Calculated properties

When MgGeO3 (R32) is calculated with PBE (remark: doubtful: it includes the strain energy of another functional's geometry), the E_f is -2.0 eV/atom. As measured, MgGeO3 (phase not stated) has a formation enthalpy of -1208.3 kJ/mol, or -2.5046 eV/atom (298 K).
We ran r2SCAN on neutral antisite S on the Se sublattice (next to 3 Nb) in NbSn2S4Se2 (P3m1) (relative to the pure elements, supercell of 36 atoms) (remark: doubtful: it includes the strain energy of another functional's geometry) and found that its ΔE_f is -0.3 eV.